Calculated properties

1. a-Ti0.50(Si,Ge)0.50/Si0.5Ge0.5 interface with Al replacing Ge at site 1 of the amorphous film (5 Ti and 1 Ge neighbours, sample 13): r²SCAN (VASP, unrelaxed, k points: 4) segregation energy relative to the bulk -0.58 eV, electron Schottky barrier shift ΔφBn 0.008 eV
2. gallium substituted for silicon at site 5 (next to 2 Ti and 3 Si) in atomic layer 1 of wide sample 9 of an amorphous Ti0.50Si0.50 contact on silicon: r²SCAN (VASP, unrelaxed, k points: 3) segregation energy relative to the bulk -1.06 eV, electron Schottky barrier shift ΔφBn 0.062 eV